When a C atom (in C2H4O; bonded to H, O and C, and to O of the surface) of reacted MeCHO (turned into C2H5O2 (with OH from the slab, on Si)) on α-cristobalite SiO2(101) with 4.9 single silanols per nm² (coverage 0.61 per nm²) is calculated with PBEsol ΔSCF on r2SCAN+rVV10 geometries (remark: its lab check passed, but had no case like this; other products may be lower), the binding energy Eb of the carbon 1s level with respect to the vacuum level of the surface without adsorbates (calibrated to one measured line) is 293.81 eV.